Hf2Zr2PtAu3 (space group I4mm)
functional: PBEsol
energy of formation: -0.7 eV/atom

LaInO3 (space group P6_3/mmc)
functional: HSE06
lattice constant a: 3.825 Å
lattice constant c: 12.32 Å
density: 6.421 g/cm³
mean distance to the nearest neighbour: 2.169 Å
shortest distance between two atoms: 2.069 Å